| Crystal | System | Method | N<sub>α</sub> − N<sub>β</sub> at R = 0.2 Å | N<sub>α</sub> − N<sub>β</sub> at R = 0.25 Å | N<sub>α</sub> − N<sub>β</sub> at R = 0.3 Å | N<sub>α</sub> − N<sub>β</sub> at R = 0.35 Å | N<sub>α</sub> − N<sub>β</sub> at R = 0.4 Å | N<sub>α</sub> − N<sub>β</sub> at R = 0.45 Å |
|---|---|---|---|---|---|---|---|---|
| two-atom system of uncharged Mg and Tc in free space | lowest state identified, spin-unrestricted SCF | scalar-relativistic r2SCAN | 1 | 1 | 1 | 1 | 1 | 1 |